Calculated properties

Task: estimate the r2SCAN meta-GGA result for Ta<sub>3</sub>W [P4/mmm].
Answer: resistivity times mean free path along worst axis 5.51 ×10⁻¹⁶ Ω m²

Task: estimate the r2SCAN+U+rVV10 result for Ge<sub>2</sub>MoF<sub>8</sub> [P-1].
Answer: electrons per atom (filled shells, Ge 4s) 1.7, band centre from the valence band top (filled shells, Ge 4s) -4.14 eV, electrons per atom (filled shells, Ge 4p) 0.9, band centre from the valence band top (filled shells, Ge 4p) -4.00 eV, electrons per atom (filled shells, Mo 4d) 3.4 and band centre from the valence band top (filled shells, Mo 4d) -3.91 eV